Simulation summary

compound & symmetry & case & method & result \\
\hline
Li4SrBi2 & R-3m & - & BEEF-vdW & directionally averaged hole effective mass (harmonic mean) 0.170 mₑ \\
tetragonal strontium orthogermanate & I4/mmm, no. 139 & +2% (001) biaxial strain & RS-DDH & computed minimum vertical band gap 5.721 eV \\
rhombohedral Bi2Se3 & R-3m & +2.4% uniaxial strain along [11-20] & DFT (LDA) & energy difference ΔE with respect to the unstrained lattice 3.202 meV/atom; uniaxial stress σ (positive in tension) 1.565 GPa \\
monoclinic AgHTe & P2$_{1}$/m, no. 11 & - & optB88-vdW & enthalpy of formation 0.12 eV/atom \\